{"compound": "Cu5Pd2Rh(100) surface", "space_group": "I4/mmm", "system": "9.5 Å thick", "method": "PBEsol", "surface energy [J/m2]": 1.92}
{"compound": "GeO4Si", "space_group": "Pc", "method": "LAK", "electron effective mass [m_e]": 0.53}
{"compound": "NbNiPt", "space_group": "Pmmn", "method": "PBEsol", "formation energy [eV/atom]": -0.50}
{"compound": "AlNNiO", "space_group": "P4/nmm", "method": "LDA", "density of states within about 0.2 eV of the Fermi level [states/eV per atom]": 0.514}
{"compound": "Ge5Sn", "space_group": "P-3m1", "system": "Va_Ge⁰ (site 5 of 5), supercell size: 36 atoms, chemical potential limit: Ge-rich", "method": "PBEsol", "formation energy [eV]": 2.22}
{"compound": "O8TiZr3", "space_group": "Cm", "method": "r²SCAN", "formation energy [eV/atom]": -3.62}
{"compound": "Fe4Pd2Pt3(100) surface", "space_group": "C2/m", "system": "8.0 Å thick", "method": "r²SCAN", "mean distance to the nearest neighbour [Å]": 2.542, "distance between the film's outermost nuclei [Å]": 6.643, "shortest distance between two atoms [Å]": 2.514}
{"compound": "KNaS", "space_group": "P4/nmm", "system": "neutral K vacancy, 24-atom cell, from the pure elements", "method": "r²SCAN", "formation energy [eV]": 3.29}
{"compound": "Ta3TiC3Si", "space_group": "Cm", "system": "(010) surface, 7.6 Å film", "method": "PBEsol", "surface energy [J/m2]": 3.41}
{"compound": "TaVGe", "space_group": "Pnma", "system": "(010) surface, 6.8 Å film", "method": "PBEsol", "surface energy [J/m2]": 2.81}
{"compound": "Al2NP", "space_group": "R3m", "system": "neutral P vacancy, 52-atom cell, from the pure elements", "method": "MACE-MPA-0+D3(BJ) (machine-learned potential)", "formation energy [eV]": 1.68}
{"compound": "CaPd6Ta", "space_group": "P4/mmm", "method": "N12", "volume [Å³/atom]": 15.9}